Computed values

| crystal | case | theory | remark | result |
|---|---|---|---|---|
| polar orthorhombic (Pca21) Hf0.5Zr0.5O2 with C on 6.25% of the cation sites | stress-free, one quasi-random Hf15Zr15C2O64 cell | r2SCAN+rVV10 | - | effective coordination number of O 3.1; mean bond length around O 2.049 Å |
| bare (110)-oriented tungsten surface | O atom (bonded to H and C, and to W of the surface) of intact adsorbed EtCOOH, θ = 0.88 nm⁻² | RPBE ΔSCF on r2SCAN+rVV10 geometries | its lab check passed, but had no case like this | O 1s XPS peak position on a Fermi-referenced binding-energy scale calibrated with one measured line 533.29 eV |
| free-standing β-Ga2O3 (001) slab (C2/m phase) with 6 cation layers | 2 HCl adsorbed per side per 37 Å², (2×1) surface unit cell, indices of the 12.2 × 3.0 × 5.8 Å bulk cell | LDA on r2SCAN+rVV10 geometries | not checked against measurements; sensitive to the arrangement of H | absolute value of the vacuum-level discontinuity across the film 0.00 eV |
| isolated slab with 6 metal-atom layers built from bulk ferroelectric Pca21 Hf0.5Zr0.5O2 in the (001) orientation | polar axis ∥ c, alternating Hf/Zr planes, 1 × (O → 2 Cl) per face per 26 Å², +/− faces from as-cut P | LDA on r2SCAN+rVV10 geometries | not checked against measurements; the film left that phase as it relaxed, and what it became depends on the search; rough, as the bare film leaves this phase | reaction energy relative to the bare film per O replaced by 2 Cl, consuming HCl and releasing H2O (negative if favorable) -1.561 eV |